Calculated properties

| compound | case | theory | remark | intensity-weighted band centre (harmonic) [1/cm] |
|---|---|---|---|---|
| α-cristobalite SiO2(101) surface with 4.9 single silanol groups per nm² | band of the antisymmetric Si-C stretch of CH3 bonded to Si (mixed with the motion of the slab's own bonds; rock of CH3 bonded to Si; 2 modes per cell) at the reacting site before the step O-SiMe3* + SiCl4 → O-SiCl3* + SiMe3Cl (earlier: SiMe3(NMe2) binds at O-H and loses NMe2 as HNMe2), 1.6 nm² cell | rev-vdW-DF2 | such values missed their lab check in r2SCAN+rVV10; less sure, as it couples to atoms that were held | 671 |